compound; symmetry; system; method; remark; result
tetragonal In₂Ga₂PAs₃; P-4m2; Be substitutional on Ga, site fraction 1/8; r²SCAN; -; substitutional energy 0.9 eV
tetragonal Ti₁₀PtSb₅; I422; neutral Ti on the Sb site (next to 10 Ti), 32-atom simulation cell, with respect to the elemental phases; PET-MAD-S 1.6 (machine-learned potential); -; formation energy E_f 2.3 eV
monoclinic HfZrSSe₃; Cm; -; PET-OMat-S+D3(BJ) (machine-learned potential); -; enthalpy of formation -1.4 eV per atom
tetragonal Cu₂MnSiS₄; I-42m; (1 0 0) surface plane, d_slab = 7.9 Å; GGA-PBEsol; -; largest local spin magnetic moment μ_spin 3.845 μB
rhombohedral CsClF₆; R-3; (11-20) surface plane, d_slab = 7.9 Å; HSE; -; CBM depth below vacuum 3.4 eV
tetragonal Sr₃ScIn₁₂; P4/mmm; Pb substitutional on In (site 3 of 5), site fraction 1/24; TASK; -; DOS near EF (about ±0.4 eV) 0.437 states/eV per atom
orthorhombic LaPtAu₃; Imm2; -; optB88-vdW; doubtful: it includes the strain energy of another functional's geometry; mixing enthalpy with respect to I4/mmm LaAu₄ and I4/mmm LaPt₄ -7.401 meV/atom
Si₂Te; -; Cl substitutional on Te in a sheet, site fraction 1/8; HSE; doubtful: the k-mesh, or the interpolation on it, may be too coarse; work function Φ 4.0 eV
Mg3Y2Si3N8; Pm; Al substituting for Si (site 2 of 2), 1 in 6; vdW-DF2; -; "cell spin magnetic moment 1 μB; largest local spin magnetic moment μ_spin 0.213 μB"
ScZrGa4; Imm2; (010) surface, 6.6 Å film; rev-vdW-DF2; -; DOS near EF (about ±0.2 eV) 0.628 states/eV per atom
Zr2V3Ir; R-3m; Ta substituting for V, 1 in 12; PET-OMat-S (machine-learned potential); -; substitutional energy 0.2 eV
Y2NiSi2; C2/m; -; GGA-PBEsol; -; average nearest-neighbor distance around Si (CN = 2) 2.400 Å
monoclinic AlInGa₃P₅; Cm; -; HSE; -; volume 21 Å^3/atom
trigonal Ti₉VSi₆; P312; neutral vanadium interstitial, supercell of 32 atoms; GGA-PBEsol; -; DOS near EF (about ±0.4 eV) 0.717 states/eV per atom
rhombohedral Y₃N₂; R-3m; -; HSE; -; calculated VBM–CBM gap 0.0 eV
monoclinic Sr₂IrIn₂; C2/m; -; r²SCAN; -; DOS near EF (about ±0.4 eV) 0.612 states/eV per atom